Calculated properties

Crystal & System & Functional & Remark & Result \\
\hline
gas-phase reaction MoO2(acac)2 + SiH3NHSiH3 → MoO(N(SiH3)2)(acac)2(OH) & second reactant: a molecular model of an imide bridge; surface modeled: silicon nitride; acac: acetylacetonate & ωB97M-V//ωB97X-D3(BJ) & not checked against measurements; part of the path wasn't followed, so the barrier may be higher & enthalpy barrier at 298 K with respect to the free reactants on the singlet potential energy surface 121.5 kJ/mol \\
protonolysis reaction Mo(OH)₃F₃(g) + H₂O(g) → Mo(OH)₄F₂(g) + HF(g) & - & CCSD(T)//ωB97X-D3(BJ) & the same calculation in ωB97M-V missed its lab check on activation energies; its basis overbinds saddles with such heavy atoms, so the barrier is probably too low & enthalpy barrier at 298 K with respect to the free reactants on the singlet potential energy surface 34.1 kJ/mol \\
protonolysis reaction RhCl₃(g) + PH₃(g) → Rh(PH₂)Cl₂(g) + HCl(g) & - & r2SCAN-D4//ωB97X-D3(BJ) & the same calculation in ωB97M-V missed its lab check on activation energies; the saddle lies below the separated products; a ground state's spin is unsure & transition-state enthalpy relative to the separated reactants at 298 K for the triplet pathway -88.8 kJ/mol \\
protonolysis reaction Al(C₂H₅)I₂(g) + HI(g) → AlI₃(g) + C₂H₆(g) & - & r2SCAN-D4//ωB97X-D3(BJ) & the same calculation in ωB97M-V missed its lab check on activation energies & enthalpy barrier at 298 K with respect to the free reactants on the singlet potential energy surface -1.1 kJ/mol \\
the gas-phase reaction SiH2(NEt2)2 + HF → SiH2F(NEt2) + HNEt2 & - & r2SCAN-D4//PBE0-D3(BJ) & not checked against measurements; the reactants first form a complex; the barrier from the reactants' complex may be much higher & enthalpy of activation, ΔH‡, at T = 298 K for a single step, with separated reactants as the zero of enthalpy -12.6 kJ/mol \\
protonolysis reaction VCl₄(g) + N₂H₄(g) → V(NH₂NH)Cl₃(g) + HCl(g) & - & r2SCAN-D4//ωB97X-D3(BJ) & the same calculation in ωB97M-V missed its lab check on activation energies; the saddle lies below the separated products & doublet TS enthalpy relative to isolated reactants (T = 298 K) -35.2 kJ/mol \\
ligand-exchange pathway from MoOCl₄ + GeH₄ to MoH(O)Cl₃ + GeH₃Cl in the gas phase & - & r2SCAN-D4//ωB97X-D3(BJ) & not checked against measurements & enthalpy barrier at 298 K with respect to the free reactants on the singlet potential energy surface 92.8 kJ/mol \\
the gas-phase ligand exchange Sn(CH3)4 + GeH4 → SnH(CH3)3 + GeH3CH3 & - & PW6B95-D3(BJ)//ωB97X-D3(BJ) & not checked against measurements & enthalpy barrier at 298 K with respect to the free reactants on the singlet potential energy surface 269.8 kJ/mol \\
vapor-phase abstraction reaction of Zn(C₂H₅)₂ with oxygen atoms producing Zn(CH₃CH)(C₂H₅) and OH & - & r2SCAN-D4//ωB97X-D3(BJ) & the same calculation in ωB97M-V missed its lab check on activation energies; the saddle lies below the separated products & transition-state enthalpy relative to the separated reactants at 298 K for the triplet pathway -148.3 kJ/mol \\
the gas-phase silylation Ru(Me-amd)2(CO)2 + SiH2Cl2 → Ru(Me-amd)(SiHCl2)(CO)2 + HMe-amd & HMe-amd: N,N'-dimethylacetamidine, Me-amd: N,N'-dimethylacetamidinate & PBE0-D3(BJ)//ωB97X-D3(BJ) & not checked against measurements; part of the path wasn't followed, so the barrier may be higher & enthalpy barrier at 298 K with respect to the free reactants on the singlet potential energy surface 31.6 kJ/mol \\
formation of YCl₂ and SiCl₄ from YCl₃ and SiCl₃ via gas-phase abstraction & - & r2SCAN-D4//ωB97X-D3(BJ) & the same calculation in ωB97M-V missed its lab check on activation energies; the saddle lies below the separated products & doublet TS enthalpy relative to isolated reactants (T = 298 K) -40.3 kJ/mol \\
protonolysis reaction WOCl₄(g) + PH₃(g) → WO(PH₂)Cl₃(g) + HCl(g) & - & CCSD(T)//ωB97X-D3(BJ) & the same calculation in ωB97M-V missed its lab check on activation energies; its basis overbinds saddles with such heavy atoms, so the barrier is probably too low & enthalpy barrier at 298 K with respect to the free reactants on the singlet potential energy surface 68.5 kJ/mol \\